Compound	Symmetry	System	Functional	Result
wurtzite AlN	-	Au$_\text{Al}$, charge -1, spin 1/2, about C3v symmetry, nucleus: N with 3 Al at 1.81 to 1.84 Å and 1 Au at 2.20 Å, 2.2 Å from the atom with the most spin, mean of 3 alike	DD-PBE0 on HSE06 geometries	¹⁴N isotropic hyperfine coupling constant 2.56 MHz; nitrogen-14 anisotropic hyperfine parameter (A∥ − a)/2 3.27 MHz; ¹⁴N nuclear quadrupole coupling constant 1.62 MHz; ∫(ρ↑ − ρ↓) dV over the atom's Voronoi cell 0.060 electrons
wurtzite GaN	P63mc	Ca on Ga's site next to Sn on Ga's site, charge +1, spin 1/2, about C1 symmetry, nucleus: N with 4 Ga at 1.92 to 1.96 Å, 2.87 Å from the atom with the most spin	hybrid DFT (HSE06)	¹⁴N isotropic hyperfine coupling constant 4.04 MHz; nitrogen-14 anisotropic hyperfine parameter (A∥ − a)/2 3.44 MHz; ¹⁴N nuclear quadrupole coupling constant 0.24 MHz; EFG asymmetry parameter η 0.50; ∫(ρ↑ − ρ↓) dV over the atom's Voronoi cell 0.061 electrons; PAW-sphere s spin population of the atom 0.002 electrons
BN	F$\bar{4}$3m	Co$_\text{B}$, charge 0, spin 1, about Cs symmetry, nucleus: N with 3 B at 1.51 to 1.55 Å and 1 Co at 1.77 Å, 1.77 Å from the atom with the most spin	PBEsol on HSE06 geometries	¹⁴N isotropic hyperfine coupling constant 1.36 MHz; nitrogen-14 anisotropic hyperfine parameter (A∥ − a)/2 -1.52 MHz; ∫(ρ↑ − ρ↓) dV over the atom's Voronoi cell 0.073 electrons